DFT results

[SevenNet-l3i5 (machine-learned potential)] Ni3Pt9Al4 (space group Amm2) (remark: without LO-TO splitting): highest zone-center phonon = 302 cm⁻¹
[PBEsol] PbSnGePAs (space group P1) (remark: doubtful: it relaxed to a cell whose proportions differ from the given one's by over 8%; without LO-TO splitting): highest zone-center phonon = 293 cm⁻¹
[PBEsol] La3Ni2S6 (space group I4/mmm) (remark: without LO-TO splitting): highest zone-center phonon = 309 cm⁻¹
[PBEsol] niccolite (NiAs), +1.5% biaxial strain in the (10-10) plane (remark: without LO-TO splitting): highest zone-center phonon = 277 cm⁻¹